{"formula": "Al2YSi2", "sg": "P-3m1", "xc": "DFT (r2SCAN)", "formation enthalpy [eV atom⁻¹]": -0.41}
{"formula": "CuScTe2", "sg": "P3m1", "xc": "HSE06+D3", "formation enthalpy [eV atom⁻¹]": -0.93}
{"formula": "Mg2In3N2", "sg": "I4/mmm", "xc": "r²SCAN+rVV10", "formation enthalpy [eV atom⁻¹]": -0.39}
{"formula": "Be2Rb2Si2O7", "sg": "Pnn2", "xc": "DFT (r2SCAN)", "formation enthalpy [eV atom⁻¹]": -2.81}
{"formula": "Cu2SbS4", "sg": "P-3m1", "xc": "DFT (PBEsol)", "formation enthalpy [eV atom⁻¹]": -0.24}
{"formula": "elpasolite CLLC", "sg": "Fm-3m", "xc": "DFT (PBEsol)", "formation enthalpy [eV atom⁻¹]": -2.21}
{"formula": "Mg5Pt5Zn6Al4", "sg": "I-4", "xc": "DFT (r2SCAN)", "formation enthalpy [eV atom⁻¹]": -0.54}
{"formula": "KI3Cl2", "sg": "P2_1/m", "xc": "r²SCAN+rVV10", "formation enthalpy [eV atom⁻¹]": -0.85}